{"formula": "LaSF", "sg": "R-3m", "xc": "PBEsol+D3(BJ)", "total energy with respect to the P4/nmm structure [meV/atom]": 175.3}